Simulation summary

formula	system	functional	remark	C 1s core-electron binding energy (CEBE) from the adsorbate-free substrate's vacuum level on a scale anchored to one measured line [eV]
(101) surface of α-cristobalite SiO2 with a single-silanol density of 4.9 nm⁻²	C atom (in C4H12NOSi; bonded to 3 H and C; one of 2 alike) of the adsorbed product of the step O-SiH2(NEt2)* + N2O → O-SiH(NEt2)(OH)* + N2 (earlier: SiH2(NEt2)2 binds at O-H and loses NEt2 as HNEt2), coverage 0.61 per nm²	HSE06 ΔSCF on r2SCAN+rVV10 geometries	its lab check passed, but had no case like this; the product may have lower forms	290.27